ZnCd2Hg3S3Te3 (Cm), (010) face, film 13.0 angstroms in thickness; r2SCAN+rVV10; electron affinity 4.72 eV
KAgSiO3 (C2/c); MACE-MPA-0 (machine-learned potential); lowest zone-center optical phonon frequency (negative if imaginary) -38.45 cm⁻¹